Simulation summary

An O atom (bonded to 1 In, 1 Ga and 1 Zn; 3.04 Å from the defect) at an O vacancy holding one H (charge -1; as H on metal; the missing O was bonded to 2 In, 1 Ga and 1 Zn; nearest metals In at 1.6 Å, In at 2.0 Å, Zn at 2.2 Å, Ga at 3.3 Å and Ga at 3.4 Å) in InGaZnO4 with an amorphous structure was studied in HSE06 on r²SCAN geometries (remark: such values missed their lab check; a learned potential made the glass; metals trap two of the electrons, and in HSE06 such forms are almost never as stable as charge +1), where its ¹⁷O NMR quadrupolar coupling parameter C_Q equals 4.31 MHz.